Task: estimate the r2SCAN+rVV10 with HSE06 band edges result for hexagonal cadmium selenide (10-10) covered by hexagonal tungsten disulfide (0001).
Answer: valence band offset Ev(WS2) − Ev(CdSe) 0.524 eV and conduction band offset Ec(WS2) − Ec(CdSe) 0.570 eV

Q: What does r2SCAN+rVV10 with HSE06 band edges give for P63/mmc BaAgSb(10-10) on Pm-3m Ca3PN(100)?
A: The valence band offset Ev(BaAgSb) − Ev(Ca3PN) is 0.946 eV and the conduction band offset Ec(BaAgSb) − Ec(Ca3PN) is -0.318 eV.

Q: What does r2SCAN+rVV10 give for R-3m KTbS2(0001) on R-3c Al2O3(0001)?
A: The interfacial work of separation is 0.715 J m-2, the shortest distance across the interface is 2.49 Å and the interfacial dipole energy is -2.37 eV.

Q: What does r2SCAN+rVV10 with HSE06 band edges give for the orthorhombic FeAl3Si2(001)/cubic zinc telluride (100) interface (remark: this method failed a lab check: a barrier's change between two metals on one substrate)?
A: The Schottky barrier height for electrons is 0.659 eV and the Schottky barrier height for holes is 1.37 eV.